HSE06+D3(BJ) run on octafluoronaphthalene (C10F8), external pressure of 0.5 GPa finished: lowest zone-center optical phonon frequency (negative if imaginary) = 24.86 cm^-1
HSE run on Cd5Hg2STe6 (Cm, no. 8), (001) biaxial strain, ε = +1.2% finished: unit-cell parameter a = 15.35 Å, b lattice parameter = 4.635 Å, c = 13.48 Å, ρ_calc = 6.121 g/cm^3, mean distance to the closest neighbouring atom = 2.769 Å, minimum distance from Te to its nearest neighbors = 2.831 Å
HSE run on HgIn4Sb4Te (R3m) finished: calculated lowest direct band-gap energy E_dir = 0.194 eV
r²SCAN run on CaIrPb2 (Cmcm, no. 63) finished: unit-cell parameter a = 4.383 Å, b lattice parameter = 11.06 Å, c = 8.007 Å, ρ_calc = 11.06 g/cm^3, mean distance to the closest neighbouring atom = 2.907 Å, minimum distance from Ir to its nearest neighbors = 2.837 Å
r²SCAN run on Cu2HgSe2Te2Ti (C2, no. 5) (remark: doubtful: the gap is so narrow that the bands may be inverted) finished: harmonic mean of the directional hole effective masses = 0.508 m₀
B1WC run on ZnSnP2 (zinc tin diphosphide) (Aem2, no. 39) finished: calculated lowest direct band-gap energy E_dir = 1.282 eV; vs lab value: ZnSnP2 (I-42d): band gap 1.45 eV (298 K)
optB88-vdW run on Al3NbRu4 (I4/mmm, no. 139) finished: calculated band gap = 0.00 eV
r2SCAN-L run on Ba2O6TaTi (Fm-3m, no. 225), external pressure of 1.5 GPa finished: DOS within ~0.2 eV of EF = 0.233 states/eV per atom